Simulation summary

GGA-PBEsol run on orthorhombic manganese germanium nitride finished: magnetic moment = 0.0 μB per atom
r2SCAN meta-GGA run on Eu2HCl4 (R-3m) finished: magnetic moment = 2.0 μB per atom
r2SCAN meta-GGA run on Be1 K1 P1 (P6̄m2) finished: magnetic moment = 0.0 μB per atom
GGA-PBE run on pyrite-type ruthenium(IV) sulfide finished: magnetic moment = 0.0 μB per atom
r2SCAN meta-GGA run on ScGaAl2O6 (R3) finished: magnetic moment = 0.0 μB per atom
r2SCAN meta-GGA run on Ba3 Cu1 K1 O4 (I4mm) finished: magnetic moment = 0.0 μB per atom
r2SCAN meta-GGA run on palladous oxide (PdO) (Fm3̄m) finished: magnetic moment = 0.0 μB per atom
r2SCAN+rVV10 run on strontium selenogallate (SrGa₂Se₄) (Cccm) finished: magnetic moment = 0.0 μB per atom